First-principles data

r2SCAN predicts that O12Ru4Sr3 in I4/mmm has a net magnetization of 0.53 μB/atom.
r2SCAN gives Al3N4Y in Cm a crystallographic density Dx of 3.84 g/cm3, a formation energy with respect to competing phases of 279 meV atom⁻¹ and an energy of cohesion of 5.70 eV per atom.
the study of doping limits (r2SCAN, against HSE06's band edges) gives Ca3F2Sn in Cmcm a Fermi-level limit for hole doping, measured upward from the top of the valence band of -0.18 eV.
r2SCAN gives F36WY11 in P1 an atomic volume of 11.5 Å³/atom.